Ag2F6NiPd in R-3, rhombohedral
functional: DFT (r2SCAN)
calculated band gap: 1.64 eV

ClIPd in P21/c, monoclinic
functional: hybrid DFT (HSE06)
calculated band gap: 1.78 eV

double perovskite BiBr6Cs2Na
functional: DD-r2SCANH with spin-orbit coupling
calculated band gap: 4.26 eV

Cs5Cd2Tl11 in Cm
functional: r2SCAN+rVV10
calculated band gap: 0.00 eV